Calculated properties

DFT (r2SCAN) gives a Ca–Hf defect pair (Ca$_{Al}$–Hf$_{Al}$) in alpha-Al$_{2}$O$_{3}$ in R$\bar{3}$c (charge state -2) (remark: such values missed their lab check) an initial-state ΔBE(O 1s) vs. defect-free crystal (single atom at r = 1.3 Å from defect center) of -1.89 eV, an initial-state ΔBE(O 1s) vs. defect-free crystal (single atom at r = 1.6 Å from defect center) of -1.53 eV, an initial-state ΔBE(O 1s) vs. defect-free crystal (single atom at r = 2.2 Å from defect center) of -0.96 eV, an initial-state ΔBE(O 1s) vs. defect-free crystal (single atom at r = 2.6 Å from defect center) of -1.92 eV, an initial-state ΔBE(O 1s) vs. defect-free crystal (single atom at r = 2.7 Å from defect center) of -1.25 eV and an initial-state ΔBE(O 1s) vs. defect-free crystal (single atom at r = 2.9 Å from defect center) of -1.74 eV.